Simulation summary

At the r2SCAN+rVV10 on rescaled rev-vdW-DF2 geometries level, interstitial F in the subsurface of Al/Ni-terminated NiAl(110) (F: 1.4 at./nm², strongest-binding site ≤ 2.15 Å deep) (remark: the same calculation in rev-vdW-DF2 missed its lab check on pure metals; reference state: has an imaginary mode, so a lower structure may lie near) shows an energy relative to adsorbed F of 3.46 eV.